non-defect Ga-O bond near the interface of a-InGaZnO$_4$ covered by a-HfO$_2$, 1.4 Å into the amorphous InGaZnO4 from interface 1, total charge 0, reaction: among the atoms of Ga-O + H2, a step that breaks Ga-H, Ga-H and O-H and forms Ga-H, Ga-H and O-H by r2SCAN+rVV10 + transition-state theory with a kT/h prefactor (remark: one path at one site in one model; a more direct path may be much lower; not checked against measurements) → log10 of the zero-point-corrected forward rate per second (at 125 °C) 3.3, log10 of the zero-point-corrected forward rate per second (at 400 °C) 7.4, log10 of the zero-point-corrected reverse rate per second (at 125 °C) -1.7, log10 of the zero-point-corrected reverse rate per second (at 400 °C) 4.5
1T-SnS$_2$ (monolayer, free-standing), defect: K adatom by rev-vdW-DF2 (remark: a shallow level, mostly set by the cell's size; depends on the cell's size; such values missed their lab check) → transition level above valence band (+1/0) 1.13 eV, transition level below conduction band (+1/0) 0.35 eV, transition level relative to the vacuum level (+1/0) -5.81 eV